{"formula": "Nb5Ga3", "case": "(101)-oriented film, thickness ≈ 11 Å", "xc": "PBEsol", "electron work function [eV]": 4.10}
{"formula": "Zr5Pb3P", "sg": "P63/mcm", "case": "selenium substituting for phosphorus (Se_P), 1/4 substitution", "xc": "MS1", "near-Fermi-level density of states (DOS, window half-width ≈ 0.4 eV) [states/eV per atom]": 0.509}
{"formula": "HfAg", "case": "(001)-oriented film, thickness ≈ 13 Å", "xc": "PBEsol+SOC", "near-Fermi-level density of states (DOS, window half-width ≈ 0.2 eV) [states/eV per atom]": 0.945}
{"formula": "SrIrBN", "sg": "P4/nmm", "xc": "optB88-vdW", "near-Fermi-level density of states (DOS, window half-width ≈ 0.2 eV) [states/eV per atom]": 0.424}
{"formula": "CoAl2", "sg": "P4/mmm", "xc": "mBEEF", "near-Fermi-level density of states (DOS, window half-width ≈ 0.4 eV) [states/eV per atom]": 0.414}
{"formula": "KZrSe2F(010)", "sg": "P21/m", "case": "5.7 Å thick film", "xc": "HSE06", "surface energy [J/m^2]": 0.54}
{"formula": "BeZnTe2(010)", "sg": "Pna21", "case": "8.2 Å thick film", "xc": "HSE12", "electron affinity χ [eV]": 2.77}
{"formula": "Ti3Ni2Si4", "sg": "C2/m", "case": "Co substituting for Ni, 1 in 8", "xc": "HSE06", "near-Fermi-level density of states (DOS, window half-width ≈ 0.4 eV) [states/eV per atom]": 0.347}
{"formula": "Zr6SiSb2", "sg": "P31m", "case": "Nb substituting for Zr (12-fold site), 1 in 18", "xc": "PBEsol", "ΔE_sub [eV]": 0.70}
{"formula": "IrCo5Al2", "sg": "Amm2", "case": "neutral Ir vacancy, 32-atom cell", "xc": "PBEsol+DMFT", "largest paramagnetic-state d-shell local moment at long times [Bohr magnetons]": 0.979, "maximum short-time (τ = 0) d-shell moment [Bohr magnetons]": 1.654}
{"formula": "Co8Al3Si5", "sg": "P1", "xc": "r2SCAN", "cell volume per atom [Å^3/atom]": 11.1}
{"formula": "Ti5Nb(010)", "sg": "Amm2", "case": "6.5 Å thick film", "xc": "r2SCAN+D3(BJ)-ATM", "remark": "doubtful: it includes the strain energy of another functional's geometry", "surface energy [J/m^2]": 2.21}